Simulation summary

| formula | space group | method | result |
|---|---|---|---|
| Ge₂O₃F₂ | No. 2 | hybrid DFT (HSE06) | calculated direct band gap 3.75 eV; calculated Eg (with SOC) 3.47 eV |
| TlCsSbF₅ | No. 63 | hybrid DFT (HSE06) | calculated direct band gap 5.36 eV; calculated Eg (with SOC) 5.18 eV; calculated min. direct gap (incl. SOC) 5.18 eV |
| C₃₂H₂₈Co₃N₆O₁₀ | No. 2 | hybrid DFT (HSE06) | calculated direct band gap 3.06 eV |
| Na₂SbAsTe₄ | No. 10 | hybrid DFT (HSE06) | calculated direct band gap 1.32 eV; calculated Eg (with SOC) 0.79 eV; calculated min. direct gap (incl. SOC) 1.21 eV |
| LiBC₂O₄F₂ | No. 63 | hybrid DFT (HSE06) | calculated direct band gap 5.74 eV; calculated Eg (with SOC) 5.59 eV |
| ScBi₂O₄I | No. 123 | hybrid DFT (HSE06) | calculated direct band gap 2.91 eV; calculated Eg (with SOC) 1.88 eV; calculated min. direct gap (incl. SOC) 2.15 eV |
| C₁₈H₃₂CdN₆O₈ | No. 5 | hybrid DFT (HSE06) | calculated direct band gap 6.28 eV; calculated Eg (with SOC) 6.27 eV |
| Gd₄Po₃S₄ | No. 12 | hybrid DFT (HSE06) | calculated direct band gap 1.65 eV; calculated Eg (with SOC) 1.38 eV |
| ThLiKS₃ | No. 63 | hybrid DFT (HSE06) | calculated direct band gap 3.72 eV; calculated Eg (with SOC) 3.70 eV; calculated min. direct gap (incl. SOC) 3.72 eV |
| RuSr₂Rb₃O₆ | No. 12 | hybrid DFT (HSE06) | calculated direct band gap 3.04 eV |
| La₂SeF₄ | No. 166 | hybrid DFT (HSE06) | calculated direct band gap 4.26 eV; calculated Eg (with SOC) 4.12 eV; calculated min. direct gap (incl. SOC) 4.12 eV |
| Mn2B2C10O11Br2 | C2/c | r²SCAN+rVV10 | calculated direct band gap 4.15 eV |
| Mn3Cr2Si3O12 | Ia-3d | hybrid DFT (HSE06) | calculated direct band gap 4.68 eV |
| InMg₂AgS₄ | No. 8 | hybrid DFT (HSE06) | calculated direct band gap 1.72 eV; calculated Eg (with SOC) 1.70 eV |
| LuRaF₅ | No. 15 | DFT (r2SCAN) | calculated direct band gap 7.31 eV; calculated Eg (with SOC) 6.76 eV |
| MgK₄H₆ | No. 128 | hybrid DFT (HSE06) | calculated direct band gap 3.71 eV; calculated Eg (with SOC) 3.39 eV |